{"formula": "zincblende zinc sulfide", "sg": "No. 216", "case": "Taᵢ", "xc": "r2SCAN with HSE06 band edges", "remark": "a lower state may be missing; spin-orbit coupling matters here, and is left out; less sure for a partly filled d or f shell; the host's gap may be too narrow", "E(+2/+1) - E_VBM [eV]": 2.22, "E_CBM - E(+2/+1) [eV]": 1.16, "E(+1/-1) - E_VBM [eV]": 2.97, "E_CBM - E(+1/-1) [eV]": 0.40}
{"formula": "C", "sg": "Fd-3m", "case": "Cl on C's site, net spin 3 μB at charge 0 and 2 μB at charge -1", "xc": "r2SCAN", "remark": "the spin is unsure; this method missed its lab check", "E(0/-1) - E_VBM [eV]": 3.42, "E_CBM - E(0/-1) [eV]": 0.93}
{"formula": "4H-silicon carbide", "sg": "No. 186", "case": "Hᵢ–V_C center, on the hexagonal site of C, net spin 1 μB at charge +2 and 0 μB at charge +1, in a metastable form at charge +1", "xc": "DD-r2SCAN", "remark": "one charge is never the lowest (negative U)", "E(+2/+1) - E_VBM [eV]": 1.01, "E_CBM - E(+2/+1) [eV]": 2.49}
{"formula": "Al2SbAs", "sg": "P-4m2", "case": "interstitial Zn, an ordered alloy", "xc": "DD-RSH-CAM", "remark": "a lower state may be missing; spin-orbit coupling matters here, and is left out; this method missed its lab check", "E(+2/+1) - E_VBM [eV]": 0.43, "E_CBM - E(+2/+1) [eV]": 0.99, "E(+1/0) - E_VBM [eV]": 0.97, "E_CBM - E(+1/0) [eV]": 0.45}
{"formula": "HfZrO₄ (HZO)", "sg": "No. 7", "case": "Hᵢ–Sc_Hf center, net spin 1 μB at charge -1 and 0 μB at charge -2", "xc": "DD-r2SCAN", "remark": "one charge is never the lowest (negative U)", "E(-1/-2) - E_VBM [eV]": 3.34, "E_CBM - E(-1/-2) [eV]": 2.99}
{"formula": "out-of-plane pair of neighboring Cl_Se substitutions in unsupported monolayer 2H-WSe₂", "xc": "r2SCAN+rVV10 + SOC", "remark": "such values missed their lab check", "E(0/-1) - E_VBM [eV]": 1.37, "E_CBM - E(0/-1) [eV]": 0.04, "vacuum-aligned ε(0/-1) [eV]": -3.72}
{"formula": "interstitial Fe atom in amorphous hydrogenated silicon nitride, a-SiN:H, containing 20 at.% H", "case": "mean over cells' lowest sites", "xc": "r2SCAN", "remark": "not checked against measurements; the glass is a bond-switching model; the guest binds to a flaw of the glass in some cells; inside a band", "E(+3/+2) - E_VBM [eV]": -0.55}
{"formula": "GaAlSb2", "sg": "P-4m2", "case": "Bi incorporated on the Al sublattice, atomically ordered alloy", "xc": "G₀W₀@r2SCAN + r2SCAN+rVV10 relaxation energies", "remark": "spin-orbit coupling matters here, and is left out; a charge may not be stable; not converged with the cell's size; not checked against measurements", "E(+2/+1) - E_VBM [eV]": 0.19}
{"formula": "2H-aluminum nitride", "case": "S_N–C_N center, in its lowest form at each charge", "xc": "DD-r2SCAN", "remark": "the pair may not be bound; not checked against measurements", "E(+2/+1) - E_VBM [eV]": 0.73, "d(E_T − E_V)/dp, +2/+1 level [meV/GPa]": 11, "∂(E_CBM − ε(+2/+1))/∂P [meV/GPa]": 33}
{"formula": "α-Al2O3", "sg": "R-3c", "case": "Ga on Al's site next to interstitial H, net spin 1 μB at charge 0 and 0 μB at charge -1", "xc": "r2SCAN", "remark": "one charge is never the lowest (negative U); this method missed its lab check", "E(0/-1) - E_VBM [eV]": 3.78, "E_CBM - E(0/-1) [eV]": 3.37}
{"formula": "zincite (zinc oxide)", "case": "vanadium substituting for zinc, in its lowest form at each charge", "xc": "HSE06", "remark": "not checked against measurements", "E(+2/+1) - E_VBM [eV]": 1.41, "d(E_T − E_V)/dp, +2/+1 level [meV/GPa]": -24, "∂(E_CBM − ε(+2/+1))/∂P [meV/GPa]": 41}
{"formula": "Ge_i in amorphous Ta₂O₅", "case": "mean over cells' lowest sites", "xc": "r2SCAN", "remark": "not checked against measurements; a learned potential made the glass; a charge between them is left out, as it didn't stay on the guest", "E(+4/+2) - E_VBM [eV]": 2.13}
{"formula": "rocksalt magnesium oxide", "case": "N_O, net spin 2 μB at charge +1 and 1 μB at charge 0", "xc": "DD-r2SCAN", "E(+1/0) - E_VBM [eV]": 2.15, "E_CBM - E(+1/0) [eV]": 6.48}
{"formula": "alpha-tin monoxide", "case": "Ta_Sn", "xc": "DD-RSH-CAM + a hydrogenic model with r2SCAN's band mass", "remark": "an unsure finite-size correction; spin-orbit coupling matters here, and is left out; less sure for a partly filled d or f shell; the host's gap may be too wide; this method missed its lab check", "E(+1/0) - E_VBM [eV]": 0.55}
{"formula": "Mg substitutional at the Mo site of freestanding single-layer 2H-MoSe₂", "xc": "r2SCAN+rVV10 + SOC", "remark": "such values missed their lab check", "E(-1/-2) - E_VBM [eV]": 1.69, "E_CBM - E(-1/-2) [eV]": -0.23, "vacuum-aligned ε(-1/-2) [eV]": -3.79}
{"formula": "B-niobium pentoxide", "sg": "No. 15", "case": "Au_Nb", "xc": "G₀W₀@r2SCAN + r2SCAN relaxation energies", "remark": "spin-orbit coupling matters here, and is left out; less sure for a partly filled d or f shell; the host's gap is unsure; not converged with the cell's size; not checked against measurements", "E(+3/0) - E_VBM [eV]": 0.93, "E(0/-2) - E_VBM [eV]": 2.00}
{"formula": "monoclinic InGaZnO₄ (IGZO)", "sg": "No. 10", "case": "V_Zn–Ga_Zn center, with its cations ordered, net spin 1 μB at charge +2 and 0 μB at charge +1", "xc": "DD-r2SCAN", "remark": "one charge is never the lowest (negative U)", "E(+2/+1) - E_VBM [eV]": 1.61, "E_CBM - E(+2/+1) [eV]": 2.47}
{"formula": "monoclinic zirconia", "case": "N_O, on the O site with 3 Zr neighbours at a mean 2.09 Å, net spin 1 μB at charge 0 and 0 μB at charge -1, in a metastable form at charge -1", "xc": "r2SCAN", "remark": "one charge is never the lowest (negative U); this method missed its lab check", "E(0/-1) - E_VBM [eV]": 1.33, "E_CBM - E(0/-1) [eV]": 2.82}
{"formula": "Co_Mo–V_Te complex in free-standing monolayer 2H-MoTe₂", "xc": "dielectric-dependent range-separated hybrid r2SCAN", "remark": "such values missed their lab check", "E(+2/+1) - E_VBM [eV]": -0.13, "E_CBM - E(+2/+1) [eV]": 2.03, "vacuum-aligned ε(+2/+1) [eV]": -5.53, "E(+1/0) - E_VBM [eV]": 0.30, "E_CBM - E(+1/0) [eV]": 1.60, "vacuum-aligned ε(+1/0) [eV]": -5.09}
{"formula": "diamond cubic silicon", "sg": "No. 227", "case": "In_Si–Al_Si center, net spin 0 μB at charge 0 and 1 μB at charge -1", "xc": "r2SCAN", "remark": "this method missed its lab check", "E(0/-1) - E_VBM [eV]": 0.39, "E_CBM - E(0/-1) [eV]": 0.38}
{"formula": "chromium substituting for tungsten in a free-standing 2H Janus WSSe single layer", "xc": "rev-vdW-DF2", "remark": "such values missed their lab check", "E(-1/-2) - E_VBM [eV]": 2.67, "E_CBM - E(-1/-2) [eV]": -0.92, "vacuum-aligned ε(-1/-2) [eV]": -2.97}
{"formula": "ceria (CeO2)", "sg": "Fm-3m", "case": "Cu on Ce's site", "xc": "r2SCAN with HSE06 band edges", "remark": "less sure for a partly filled d or f shell; r2SCAN misplaces the host's 4f levels; a lower state may be missing; the host's gap may be too narrow; this method missed its lab check", "E(-1/-2) - E_VBM [eV]": 1.99, "E_CBM - E(-1/-2) [eV]": 1.63, "E(-2/-3) - E_VBM [eV]": 3.00, "E_CBM - E(-2/-3) [eV]": 0.63}
{"formula": "O interstitial in an amorphous Ga-Zn mixed oxide (Ga:Zn = 2:1 by moles of metal)", "case": "at a site where it rests at charge 0 as a peroxide ion, with O bonded to Ga at 1.95 Å, Zn at 2.03 Å, Ga at 2.03 Å, and O bonded to Ga at 1.99 Å, Zn at 2.22 Å", "xc": "HSE06 (relaxed in HSE06)", "remark": "a learned potential made the glass; not checked against measurements, and a related check on crystals missed; one site in one model; includes a lasting rearrangement of the glass", "E(0/-2) - E_VBM [eV]": 1.43}
{"formula": "α-quartz SiO2", "sg": "P3221", "case": "interstitial Pt", "xc": "HSE06", "remark": "a lower state may be missing; spin-orbit coupling matters here, and is left out; less sure for a partly filled d or f shell; the host's gap may be too narrow; this method missed its lab check", "E(+2/+1) - E_VBM [eV]": 1.88}